Computed values

crystal & symmetry & case & functional & remark & result \\
\hline
tetragonal V4W & I4/m, no. 87 & - & PBEsol & without LO-TO splitting & top optical phonon 266 cm-1 \\
orthorhombic AuCuGaAl & Cmme, no. 67 & - & optB88-vdW & - & density of states within about 0.2 eV of the Fermi level 0.275 states/eV per atom \\
monoclinic Zn2Y2Cu2As3P & Cm, no. 8 & +2% equibiaxial strain in (001) & GAM & without LO-TO splitting & top optical phonon 259 cm-1 \\
tetragonal RuPt2Zn & P4/mmm, no. 123 & - & r2SCAN & - & energy of formation -0.1 eV/atom \\
elpasolite CLLC & - & - & PET-OMAD-S (machine-learned potential) & - & volume 30 Å³/atom \\
SrPdRuGe2 & I-4m2 & - & AM05 & - & calculated band gap 0.0 eV \\
tetragonal MgZrAg & P4/nmm, no. 129 & - & HSE06 & - & calculated band gap 0.0 eV \\
orthorhombic CuIr3 & Cmmm, no. 65 & uniaxially strained by +1.2% along [100] & optB88-vdW & - & volume 14 Å³/atom \\